{"compound": "YNbCoPd", "space_group": "Amm2", "system": "at 6 GPa", "method": "DFT-r2SCAN", "density of states within about 0.2 eV of the Fermi level [states/eV per atom]": 0.687, "mean Fermi velocity [10⁵ m/s]": 3.332}
{"compound": "Mn4GaAlC2", "space_group": "P-6m2", "method": "optB88-vdW", "density of states within about 0.2 eV of the Fermi level [states/eV per atom]": 0.634, "spin polarisation near the Fermi level [%]": -22.02, "largest spin moment on one atom [μB]": 1.687}
{"compound": "W4VN5", "space_group": "I4/m", "system": "at p = 3 GPa", "method": "DFT-PBEsol", "remark": "doubtful", "density of states within about 0.2 eV of the Fermi level [states/eV per atom]": 0.538, "largest spin moment on one atom [μB]": 1.720}
{"compound": "germanium-II", "method": "PW91", "density of states within about 0.2 eV of the Fermi level [states/eV per atom]": 0.415, "mean Fermi velocity [10⁵ m/s]": 13.18}
{"compound": "δ-NbNi3", "method": "DFT-PBE", "density of states within about 0.2 eV of the Fermi level [states/eV per atom]": 0.647}
{"compound": "CaV2As2", "space_group": "P-3m1", "system": "+1.5% (0001) biaxial strain, out-of-plane dimension fixed", "method": "DFT-PBE", "density of states within about 0.2 eV of the Fermi level [states/eV per atom]": 0.506, "energy relative to the unstrained cell [meV/atom]": 5.545, "mean in-plane stress, positive in tension [GPa]": 3.006}
{"compound": "CoRuAl2", "space_group": "P4/mmm", "method": "DFT-PBE", "density of states within about 0.2 eV of the Fermi level [states/eV per atom]": 0.575, "mean Fermi velocity [10⁵ m/s]": 3.823, "shear modulus (Hill average) [GPa]": 110.2, "Young's modulus (Hill average) [GPa]": 276.6, "elastic constant C11 [GPa]": 302.4, "elastic constant C12 [GPa]": 122.1}
{"compound": "SnGe", "space_group": "P63mc", "method": "rev-vdW-DF2", "remark": "doubtful", "density of states within about 0.2 eV of the Fermi level [states/eV per atom]": 0.042}